{"compound": "alpha-BaHfP₂O₈", "system": "sulfur substitutional on phosphorus", "method": "the study of a defect in HSE06 (on r²SCAN's structures)", "impurity donor depth below the bottom of the conduction band with the HSE06 hybrid functional [eV]": 2.08, "HSE06 defect acceptor level above the VBM [eV]": 4.74, "ionisation energy of the defect's deepest level with respect to the nearer band edge (HSE06) [eV]": 2.08}
{"compound": "ZrYF₇", "space_group": "P2₁", "method": "DFT (r2SCAN)", "G-modulus [GPa]": 32, "elastic modulus [GPa]": 79}
{"compound": "cadmium metaborate", "space_group": "P6₃", "method": "DFT (r2SCAN)", "bulk elastic modulus [GPa]": 191}
{"compound": "BiK₃S₃", "space_group": "P2₁3", "method": "r²SCAN+rVV10", "G-modulus [GPa]": 11, "elastic modulus [GPa]": 28}
{"compound": "ordered AlAs₀.₇₅P₀.₂₅", "space_group": "I4̄2m", "method": "hybrid DFT (HSE06)", "hole Fermi surface complexity factor (HSE06)": 2.0, "smallest eigenvalue of the HSE06 hole effective mass tensor [m₀]": 0.60, "HSE06 hole effective mass along the heaviest direction [m₀]": 0.61, "min[E_VB1(k) − E_VB2(k)] for the top two valence bands near the VBM (HSE06) [eV]": 0.00, "assured hole complexity factor calculated with the HSE06 hybrid functional": 2.0, "assured DOS mass md* for holes from HSE06 [m₀]": 0.97}
{"compound": "Cd2TeSe", "space_group": "R3m", "method": "r²SCAN+rVV10", "atomic volume [Å³ per atom]": 31.4}
{"compound": "GeSiS₃", "space_group": "P2₁/c", "method": "r²SCAN+rVV10", "ΔHf [eV atom⁻¹]": -0.55}
{"compound": "Zr₂YO₅Cl", "space_group": "P3̄m1", "method": "r²SCAN+rVV10", "G-modulus [GPa]": 40, "elastic modulus [GPa]": 103}
{"compound": "kusachiite (copper bismuth oxide)", "method": "hybrid DFT (HSE06)", "calculated E_gap [eV]": 3.09, "measured": "band gap = 1.7 eV"}
{"compound": "Mo₃InKO₈", "space_group": "P6₃mc", "method": "DFT (r2SCAN)", "calculated E_gap [eV]": 1.03}
{"compound": "Ga₂MoWB₂", "space_group": "Pmmn", "system": "neutral gallium-site vacancy", "method": "DFT (r2SCAN)", "change in net spin moment caused by a single vacancy [μB]": 0.00}
{"compound": "RhLi₄H₄F", "space_group": "I4/m", "method": "DFT (r2SCAN)", "calculated smallest direct gap [eV]": 0.81}
{"compound": "ordered HgSe₀.₅S₀.₅", "space_group": "P4̄m2", "method": "r²SCAN+rVV10", "atomic volume [Å³ per atom]": 27.3}
{"compound": "Nb₂GaO₅", "space_group": "P1̄", "method": "DFT (r2SCAN)", "remark": "the magnetic order is undecided", "magnetic moment [μ_B/atom]": 0.12}
{"compound": "Pd₉Zr₃Rb₂P₇", "space_group": "P6̄", "method": "r²SCAN+rVV10", "G-modulus [GPa]": 54, "elastic modulus [GPa]": 139}
{"compound": "In₂Ni₂La", "space_group": "C2/m", "method": "DFT (r2SCAN)", "crystal density [g/cc]": 7.85, "energy relative to competing phases [meV per atom]": -8, "cohesive energy [eV atom⁻¹]": 4.05, "D(EF) [per eV per atom]": 0.56}
{"compound": "HfGaCuS₃", "space_group": "Cmcm", "method": "r²SCAN+rVV10", "magnetic moment [μ_B/atom]": 0.00}
{"compound": "In₆CdCaSr₄Na₆O₁₈", "space_group": "C2", "method": "DFT (r2SCAN)", "atomic volume [Å³ per atom]": 13.4}
{"compound": "Ga₂Cu₂SeS₃", "space_group": "C2", "method": "hybrid DFT (HSE06)", "calculated smallest direct gap [eV]": 1.94, "calculated Eg (with SOC) [eV]": 1.93, "crystal density [g/cc]": 4.65, "energy relative to competing phases [meV per atom]": 5, "measured": "CuGaS1.5Se0.5 (alloy, I-42d): optical gap = 2.14 eV (temperature not clearly stated, probably 77 K, absorption)"}
{"compound": "SnAlLiSiN₄", "space_group": "I4̄", "system": "hydrogen at an interstitial site", "method": "DFT (r2SCAN)", "ΔV on adding one H atom [Å^3]": 9.1, "Δμ_tot of the cell upon incorporation of a single H atom [μB]": 0.00}
{"compound": "SnRhRbO₄", "space_group": "P2₁/m", "method": "DFT (r2SCAN)", "magnetic moment [μ_B/atom]": 0.00}
{"compound": "beryllium silicon nitride", "space_group": "Pca2₁", "method": "DFT (r2SCAN)", "crystal density [g/cc]": 3.25, "energy relative to competing phases [meV per atom]": -142, "cohesive energy [eV atom⁻¹]": 5.91, "measured": "BeSiN2 (wurtzite, P63mc): density = 3.24 g/cm³ (calculated from lattice parameters, X-ray)"}
{"compound": "Al₃AuSc₂", "space_group": "P4₃32", "system": "treated as non-magnetic", "method": "DFT (r2SCAN)", "ΔHf [eV atom⁻¹]": -0.66}
{"compound": "L12 Mn₃Ge", "system": "(221) surface", "method": "DFT (r2SCAN)", "γ_surf [J m-2]": 1.49}
{"compound": "Be₂HfYSi₂", "space_group": "P3̄m1", "method": "DFT (r2SCAN)", "calculated E_gap [eV]": 0.00}
{"compound": "thallium molybdate", "space_group": "C2", "method": "r²SCAN+rVV10", "bulk elastic modulus [GPa]": 29}
{"compound": "TiGaTe₂", "space_group": "P6₃/mmc", "method": "DFT (r2SCAN)", "crystal density [g/cc]": 5.95, "energy relative to competing phases [meV per atom]": 186, "cohesive energy [eV atom⁻¹]": 3.50, "D(EF) [per eV per atom]": 0.29}
{"compound": "W₂TaB₃", "space_group": "Cmcm", "system": "(111) surface", "method": "DFT (r2SCAN)", "γ_surf [J m-2]": 2.68}
{"compound": "CrMn₇Si₁₆O₄₀", "space_group": "P1", "method": "r²SCAN+U", "ΔHf [eV atom⁻¹]": -2.78}
{"compound": "Li2MgO2", "space_group": "P-3m1", "method": "DFT (r2SCAN)", "r2SCAN-calculated ε_inf": 2.88}
{"compound": "NaZnSiO₅B", "space_group": "I4", "method": "DFT (r2SCAN)", "ΔHf [eV atom⁻¹]": -2.33}
{"compound": "Ga₂Ni₃Si", "space_group": "P3̄m1", "method": "DFT (r2SCAN)", "crystal density [g/cc]": 8.24, "energy relative to competing phases [meV per atom]": 121, "cohesive energy [eV atom⁻¹]": 4.40, "D(EF) [per eV per atom]": 0.31}